{"compound": "cubic Cu", "space_group": "Fm-3m, #225", "system": "Ta-F complex formed by replacing two Cu atoms with one Ta and one F, 108-site supercell", "method": "r²SCAN", "remark": "not checked against measurements; the interaction reaches far, so further shells and periodic images may matter; only an order of magnitude, with no vibrational entropy", "log₁₀ K_pair at 100 °C (dilute-limit equilibrium ratio of pair concentration to the product of isolated-solute concentrations, all per host atom)": 7.9, "log₁₀ K_pair at 400 °C (dilute-limit equilibrium ratio of pair concentration to the product of isolated-solute concentrations, all per host atom)": 4.4}